- ilmenite-type CaO3Sn: a photodiode's simulation (drift-diffusion, with HSE06's gap and AMSET on r2SCAN's bands) (remark: for evenly absorbed light, since the calculation absorbs none) PD bandwidth 8.07 GHz, saturation current density J_sat 4339.3 A/cm²
- Ag3Ga2InSe6 in I-4: G₀W₀@r2SCAN, with spin-orbit coupling where it matters, at 300 K m*_DOS (holes, G0W0) 0.60 m0
- ScTe5 in P-1, temperature: 300: r2SCAN+rVV10 lattice thermal conductivity along [001] at 300 K obtained by solving the BTE with r2SCAN force constants 0.54 W m⁻¹ K⁻¹
- AgAl4 in R-3m: G₀W₀@r2SCAN inelastic lifetime τ of 2 eV electrons in the G0W0 approximation 12.6 fs, single-shot GW inelastic MFP of excited electrons at 2 eV 16.1 nm, single-shot GW inelastic MFP of excited electrons at 5 eV 3.8 nm, G0W0 quasiparticle lifetime of holes 2 eV below the Fermi level 11.1 fs, inelastic scattering length of holes at 2 eV in the G0W0 approximation 11.3 nm
- MoNiO6Sr2 in I4/m: r2SCAN+U with the gap of HSE06, with independent particles optical constant k of the film at 193 nm 0.74, refractive index n of the film at 193 nm 1.18
- BiP5 in P21: DFT (r2SCAN) ρ 4.48 g/cm³, cohesive energy 3.17 eV/atom, total DOS at the Fermi energy 0.01 per eV per atom
- tetragonal InTe2Tl: r2SCAN+rVV10 ρ 7.27 g/cm³, E_hull (compound itself excluded from the hull) -78 meV atom⁻¹, cohesive energy 2.98 eV/atom
- AsPSnZn in I212121, (110)-oriented surface: DFT (r2SCAN) surface energy σ 0.7 J m-2